Within r²SCAN+rVV10, the reaction O-H* + HfCp(NMe2)3 → O-Hf(C5H5)(NMe2)2* + HNMe2 (HfCp(NMe2)3 = (cyclopentadienyl)tris(dimethylamido)hafnium) at a full inhibitor layer of pivalic acid (bound by tBuCOOH + OH* → C5H9O2* + H2O; 2.8 per nm²), less one molecule per cell, on amorphous SiO2 with 4.1 OH per nm² (1.45 nm² cell) (remark: an unconfirmed saddle; one patch of a glass that a learned potential made; the slab has a lower form) is found to have an interatomic distance between the reacting hydrogen and nitrogen atoms at the transition state of 1.06 Å, an interatomic distance between the reacting hafnium and oxygen atoms at the transition state of 2.92 Å, an interatomic distance between the reacting oxygen and hydrogen atoms at the transition state of 1.65 Å and an interatomic distance between the reacting hafnium and nitrogen atoms at the transition state of 2.28 Å.